Computed values

Formula; System; Functional; Closest O(ads)–Ru(surf) contact [Å]; Intramolecular C–H bond length of the adsorbed species [Å]; Intramolecular C–O bond length of the adsorbed species [Å]; Intramolecular O–H bond length of the adsorbed species [Å]
CH₃OH on the (101̄5) face of ruthenium precovered by 1,3-cyclohexadiene at 1.2 per nm²; 1.69 nm² cell, chd: 1,3-cyclohexadiene; rev-vdW-DF2; 2.25; 1.10; 1.44; 0.99